Compound, System, Method, Remark, Electromechanical coupling kt² [%]
wurtzite Al0.67Sc0.33N co-doped with Si on 4.17% of cation sites and C on 4.17% of anion sites, "fully relaxed, single Al30Sc16Si2C2N46 SQS", DFT (PBEsol), the same calculation in r2SCAN+rVV10 missed its lab check, 21.7
w-AlN:Sc with Sc at 25% of cation sites, "(0001) epitaxial film, +1% biaxial strain, alloy modeled by one Al36Sc12N48 SQS", DFT (PBEsol), the same calculation in r2SCAN+rVV10 missed its lab check, 23.7
wurtzite AlN with Mg on 25% of the cation sites and Ta on 12.5% of the cation sites, "stress-free, one quasi-random Al30Mg12Ta6N48 cell", r2SCAN meta-GGA, the same calculation in r2SCAN+rVV10 missed its lab check, 14.1
wurtzite GaN with B on 8.33% of the cation sites, "(0001) film at +1% biaxial strain, one quasi-random Ga44B4N48 cell", DFT-LDA, not checked against measurements, 1.7